Computed values

Ga4BNP4 [R3m] was studied in r²SCAN, where its unit-cell parameter a equals 3.603 Å and its c-axis length equals 44.46 Å. Si_Zn in ZnTe [P6422] (8.33% Si) was studied in HSE, where its unit-cell parameter a equals 4.296 Å, its c-axis length equals 9.855 Å, its average nearest-neighbor distance at the 4-coordinate dopant site equals 2.829 Å and its volumetric strain based on volume per atom equals 0.529 %. scheelite-type CrSrO4 was studied in HSE, where its unit-cell parameter a equals 5.195 Å and its c-axis length equals 12.39 Å. Within r²SCAN, a vanadium dopant on a Zr site (6-fold site) in WZrC2 [P3] (1 in 9) is found to have a unit-cell parameter a of 5.364 Å, a c-axis length of 5.934 Å, an average nearest-neighbor distance at the 6-coordinate dopant site of 2.157 Å and a volumetric strain based on volume per atom of -1.747 %. Within r²SCAN, Si_Ge (site 1 of 3) in TiNi3Y2Ge4 [C222] (1 in 12) is found to have a unit-cell parameter a of 5.663 Å, a lattice parameter b of 5.668 Å, a c-axis length of 10.29 Å, an average nearest-neighbor distance at the 4-coordinate dopant site of 2.306 Å and a volumetric strain based on volume per atom of -0.604 %. SbP3 [R3] was studied in HSE, where its unit-cell parameter a equals 8.407 Å, its c-axis length equals 4.441 Å, its D_calc equals 3.934 g/cc, its average nearest-neighbor distance equals 2.309 Å and its average bond length from Sb to its 3 closest atoms equals 2.592 Å. Pt_Cu in chalcopyrite InCuSe2 [I-42d] (1 in 8) was studied in r²SCAN, where its unit-cell parameter a equals 5.796 Å, its c-axis length equals 11.79 Å, its average nearest-neighbor distance at the 4-coordinate dopant site equals 2.480 Å and its volumetric strain based on volume per atom equals 0.618 %. Within HSE, H_F (site 1 of 3) in ScNa3F6 [P21/c] (1 in 24) is found to have a unit-cell parameter a of 5.599 Å, a lattice parameter b of 5.812 Å, a c-axis length of 9.834 Å, an average nearest-neighbor distance at the 3-coordinate dopant site of 2.169 Å and a volumetric strain based on volume per atom of -0.023 %. Mn_Hf in HfGeO4 [I41/a] (1 in 4) was studied in r²SCAN, where its unit-cell parameter a equals 4.803 Å, its c-axis length equals 10.60 Å, its average nearest-neighbor distance at the 8-coordinate dopant site equals 2.178 Å and its volumetric strain based on volume per atom equals -1.340 %. RhTiAs [F-43m] was studied in HSE, where its unit-cell parameter a equals 5.824 Å, its D_calc equals 7.590 g/cc, its average nearest-neighbor distance equals 2.522 Å and its average bond length from As to its 4 closest atoms equals 2.522 Å. Within HSE, MoCs3O3F3 [R3] is found to have a unit-cell parameter a of 6.781 Å and a c-axis length of 16.57 Å. Ca2Y2Au3 [R-3m] was studied in r²SCAN, where its unit-cell parameter a equals 5.062 Å, its c-axis length equals 24.81 Å, its D_calc equals 7.680 g/cc, its average nearest-neighbor distance equals 2.978 Å and its separation of the closest pair of atoms equals 2.906 Å. Ba4PdCuZn2 [P-6m2] was studied in r²SCAN, where its unit-cell parameter a equals 4.544 Å, its c-axis length equals 17.02 Å, its D_calc equals 4.637 g/cc, its average nearest-neighbor distance equals 3.000 Å and its separation of the closest pair of atoms equals 2.624 Å. Within r²SCAN, In_Si in Rh5Ge2Si [Pbam] (1 in 4) is found to have a unit-cell parameter a of 5.430 Å, a lattice parameter b of 10.38 Å, a c-axis length of 3.990 Å, an average nearest-neighbor distance at the 8-coordinate dopant site of 2.631 Å and a volumetric strain based on volume per atom of 1.792 %. WPO5 [C2/c] was studied in r²SCAN, where its unit-cell parameter a equals 7.125 Å, its lattice parameter b equals 7.843 Å and its c-axis length equals 7.274 Å. Ti_Ta (site 2 of 2) in Ir5NbTa4 [P4/mmm] (1 in 16) was studied in r²SCAN, where its unit-cell parameter a equals 2.871 Å, its c-axis length equals 19.17 Å, its average nearest-neighbor distance at the 12-coordinate dopant site equals 2.796 Å and its volumetric strain based on volume per atom equals -0.262 %.